First-principles data

HSE06 run on N replacing O near the interface of an amorphous Al₂O₃ layer on amorphous InGaZnO₄, distance from interface 2 into the amorphous InGaZnO₄: 6.6 Å (remark: one site in one model; shallow levels aren't counted; includes a wider rearrangement of the stack; a more oxidized form may be more stable) finished: equilibrium charge state for E_F = E_VBM of a-InGaZnO₄ = 5 e, defect charge state with the Fermi level at the conduction band edge of amorphous InGaZnO₄ = -1 e